compound  system  theory  remark  result
amorphous In-Ga-O with In:Ga = 2:1  O atom (neighbours Ga at 2.08 Å (which has 5 O), In at 2.17 Å (4 O), In at 2.25 Å (5 O), In at 2.32 Å (6 O); 3.05 Å from the defect) at an O vacancy (charge +2; the missing O was bonded to 3 In; nearest metals In at 2.3 Å, In at 2.6 Å, Ga at 2.9 Å, In at 3.3 Å and Ga at 3.4 Å)  HSE06 on r2SCAN geometries  such values missed their lab check; a learned potential made the glass  ¹⁷O NMR quadrupolar coupling parameter C_Q 5.49 MHz; quadrupolar asymmetry parameter η_Q 0.77
model 4 of a 4H-SiC slab with SiO2-covered polar surfaces  C atom (bonded to 1 C at 1.65 Å and 3 Si at 1.91 to 1.94 Å; 1.3 Å from the defect's centre; 1.3 Å into the 4H-SiC from the interface at the Si face (0001) of 4H-SiC) at a regular C-C bond with added O (charge 0; 0.5 Å into the 4H-SiC from the interface at the Si face (0001) of 4H-SiC) in a stack  r2SCAN ΔSCF on HSE06 geometries  atoms' shifts narrowly missed their lab check; one small model of the interface; a bond of the stack has broken; the named bond stays whole, and another breaks  C 1s binding energy shift with respect to the same atom without the defect -0.06 eV